Simulation summary

Task: estimate the MACE-MPA-0 (machine-learned potential) result for a sheet of Pb2SeS (remark: doubtful: the cell and its end members may not have kept one structure).
Answer: mixing enthalpy ΔH<sub>mix</sub> with respect to PbSe and PbS in the same 2D structure 4.139 meV/atom

Q: What does vdW-DF-C09 give for B<sub>C</sub> in TaTiC<sub>2</sub> [R-3m, No. 166] (1/14 substitution)?
A: The average DOS within approximately ±0.4 eV of the Fermi level is 0.286 states/eV per atom.

Task: estimate the r2SCAN+rVV10 result for L12 Pt<sub>3</sub>Mn [Pm-3m, No. 221].
Answer: average DOS within approximately ±0.4 eV of the Fermi level 0.689 states/eV per atom, spin polarization near the Fermi level 15.53 % and maximum site-projected spin moment 4.086 Bohr magnetons
Measurements on it find an ordered moment of 3.64 μB (Cu3Au type, for Mn, ordered state).

Task: estimate the GGA-PBEsol result for N<sub>O</sub> in rock-salt MgO (1/16 substitution).
Answer: net μ<sub>spin</sub> per cell 1 Bohr magnetons and maximum site-projected spin moment 0.436 Bohr magnetons

Task: estimate the HSE06@PBE result for a sheet of In2GaSe3 [Cm] (1 layer) (remark: doubtful).
Answer: ionization potential (IP) 6.29 eV

Task: estimate the GGA-PBEsol result for the (11-20) surface of GaAlInN3 [P3m1] (4.6 Å film).
Answer: E<sub>vac</sub> − E<sub>F</sub> 4.71 eV

Task: estimate the GGA-PBE result for the (100) facet of petříčekite (CuSe<sub>2</sub>) (10.1 Å thick layer).
Answer: average nearest-neighbor distance ⟨d<sub>NN</sub>⟩ 2.408 angstrom, film thickness t from the outermost nuclear positions 9.438 angstrom and smallest interatomic separation 2.365 angstrom

Task: estimate the r²SCAN result for Fe<sub>In</sub> in GaIn<sub>2</sub>AlAs<sub>4</sub> [P-42m, No. 111] (1/8 substitution).
Answer: net μ<sub>spin</sub> per cell 5.002 Bohr magnetons and maximum site-projected spin moment 3.599 Bohr magnetons

Task: estimate the LDA result for GeSnO4 [Cmmm] (remark: doubtful: it includes the strain energy of another functional's geometry).
Answer: E<sub>f</sub> -2.03 eV/atom

Q: What does SevenNet-0 (machine-learned potential) give for ordered Mg<sub>0.6</sub>Zn<sub>0.4</sub>O [C2/m, No. 12]?
A: The V/N is 9.9 Å^3/atom.

Task: estimate the r²SCAN result for ZnMg<sub>3</sub>Ge<sub>4</sub>O<sub>12</sub> [C2, No. 5] (remark: doubtful: it includes the strain energy of another functional's geometry).
Answer: ΔE<sub>mix</sub> vs. C2/c MgGeO<sub>3</sub> and C2/c ZnGeO<sub>3</sub> 0.790 meV/atom

Q: What does GGA-PBEsol give for B<sub>C</sub> in CdCaC<sub>2</sub>O<sub>6</sub> [R-3, No. 148] (1/8 substitution)?
A: The net μ<sub>spin</sub> per cell is 0.999 Bohr magnetons and the maximum site-projected spin moment is 0.184 Bohr magnetons.

Q: What does LDA give for neutral V<sub>Ti</sub> (site 1 of 2) in ordered Hf<sub>0.25</sub>Ti<sub>0.75</sub>Si<sub>2</sub> [C222, No. 21] (relative to the pure elements, supercell of 24 atoms)?
A: The ΔE<sub>f</sub> is 4.12 eV.

Q: What does LDA give for TiScN<sub>2</sub> [Pmmn, No. 59]?
A: The average DOS within approximately ±0.2 eV of the Fermi level is 0.283 states/eV per atom.

Q: What does revTPSS give for the (010) surface of Sc2GaN3 [Immm] (8.9 Å film) (remark: doubtful: it includes the strain energy of another functional's geometry)?
A: The surface formation energy is 1.06 J/m2.

Q: What does HSE03 give for C<sub>2</sub>Si [P3m1, No. 156]?
A: The calculated E<sub>g</sub> is 1.95 eV.

Task: estimate the MACE-MPA-0 (machine-learned potential) result for a neutral O vacancy (next to 1 Hf) in Ba2HfO4 [I4/mmm] (35-atom cell, from the pure elements).
Answer: ΔE<sub>f</sub> 5.50 eV

Q: What does r²SCAN give for Au<sub>4</sub>GaBa [P6/mmm, No. 191]?
A: The V/N is 23.4 Å^3/atom.

Task: estimate the r²SCAN result for the (11-20) surface of Ga2AlAsSb2 [P3m1] (8.5 Å film).
Answer: ionization potential (IP) 5.00 eV

Q: What does GGA-PBEsol give for ordered In<sub>0.5</sub>Al<sub>0.5</sub>N(11-20) surface [P3m1, No. 156] (5.0 Å thick layer)?
A: The ionization potential (IP) is 5.21 eV.

Q: What does PET-MAD-S 1.6 (machine-learned potential) give for the (10-11) surface of Ag [R-3m] (4.9 Å film) (remark: doubtful)?
A: The surface formation energy is 0.91 J/m2.
As measured, Ag (Fm-3m) has a mean surface energy of 1.1 J/m² (at the melting point).

Q: What does revPBE give for a sheet of NbMoS4 [Cm] (2 layers)?
A: The E<sub>vac</sub> − E<sub>F</sub> is 5.97 eV.

Task: estimate the GGA-PBE result for Al<sub>2</sub>InAsSb<sub>2</sub> [Cm, No. 8].
Answer: E<sub>f</sub> -0.21 eV/atom

Q: What does SevenNet-l3i5 (machine-learned potential) give for neutral V<sub>Sb</sub> in rhombohedral Sb<sub>2</sub>Se<sub>3</sub> (supercell size: 35 atoms, chemical potential limit: Se-rich) (remark: doubtful: it includes the strain energy of another functional's geometry)?
A: The ΔE<sub>f</sub> is 0.12 eV.

Task: estimate the GGA-PBE result for In<sub>3</sub>AlCo<sub>2</sub>Mn<sub>2</sub> [Fmmm, No. 69].
Answer: V/N 15.6 Å^3/atom

Task: estimate the RPBE result for a (001)-oriented film of AlPd (thickness ≈ 7 Å, Pt substituted for the outermost Al).
Answer: calculated E<sub>g</sub> 0.00 eV

Q: What does GGA-PBEsol give for NbTaAsP(010) surface [Imm2, No. 44] (6.8 Å thick layer) (remark: doubtful: it includes the strain energy of another functional's geometry)?
A: The surface formation energy is 2.67 J/m2.

Q: What does SevenNet-l3i5 (machine-learned potential) give for rock-salt HfC [Fm-3m, No. 225]?
A: The K<sub>0</sub> is 242 GPa.
Experimentally, it has a bulk modulus of 243 GPa (rock salt, single crystal, from measured single-crystal elastic constants).

Q: What does GGA-PBE give for PbFe<sub>2</sub>BaO<sub>6</sub> [P4/mmm, No. 123]?
A: The average DOS within approximately ±0.4 eV of the Fermi level is 0.287 states/eV per atom, the spin polarization near the Fermi level is -8.17 % and the maximum site-projected spin moment is 2.874 Bohr magnetons.

Q: What does BLYP give for In<sub>2</sub>AsN [P-4m2, No. 115]?
A: The highest Γ-point phonon frequency of the simulation cell is 366.9 cm-1 and the ΔE<sub>mix</sub> vs. F-43m InAs and F-43m InN is 200.0 meV/atom.

Task: estimate the PBE+D3(BJ) result for a neutral N vacancy (site 2 of 5) in Al6N5P [P3m1] (36-atom cell).
Answer: average DOS within approximately ±0.4 eV of the Fermi level 0.160 states/eV per atom

Task: estimate the r²SCAN result for neutral V<sub>Zr</sub> in ZrBr<sub>3</sub> [P6<sub>3</sub>/mcm, No. 193] (cell size N<sub>atoms</sub> = 24) (remark: doubtful: the average over energy may be far from the value at the Fermi level itself, and can even change the other way).
Answer: average DOS within approximately ±0.4 eV of the Fermi level 0.014 states/eV per atom